LDA gives MnCo2Ge (Fm-3m) (+3% biaxial strain in the (001) plane, other dimensions held) a mean density of states in a window of roughly ±0.2 eV centred on EF of 0.353 states/eV per atom, a mean Fermi speed of 4.655 10⁵ m/s, a spin polarisation near the Fermi level of 84.40 %, a maximum site-projected spin moment of 2.985 Bohr magnetons, a magnetocrystalline anisotropy energy (positive for an easy axis) of -0.014 meV per atom and a magnetocrystalline anisotropy constant K (K > 0 for an easy axis) of -0.188 MJ/m³. Experimentally, unstrained MnCo2Ge (Fm-3m) has an ordered moment of 3.61 μB (for Mn, spin moment, neutron scattering).